formula, symmetry, case, theory, remark, result
adsorbate-free Cu(110), -, "band of the rock of CH3 bonded to Si (the higher in wavenumber of 2 such; 3 modes per cell) at the reacting site after the step SiMe3(NMe2) → SiMe3* + NMe2*, 1.1 nm² cell", r2SCAN+rVV10, such values missed their lab check in r2SCAN+rVV10; the product may have lower forms, harmonic wavenumber of the lowest mode in the band 819 1/cm; upper end of the band's harmonic frequency range 853 1/cm
wurtzite GaN, P63mc, "Sc on Ga's site next to a vacancy of Ga, charge 0, spin 3/2, about Cs symmetry, nucleus: Ga with 4 N at 1.93 to 1.94 Å, 1.94 Å from the atom with the most spin, mean of 2 alike", HSE06, the isotropic part lacks core polarization, ⁶⁹Ga principal hyperfine coupling constant (smallest in magnitude) -29.5 MHz; ⁶⁹Ga principal hyperfine coupling constant (second largest in magnitude) -32.9 MHz; largest-magnitude principal value of the ⁶⁹Ga hyperfine tensor -33.5 MHz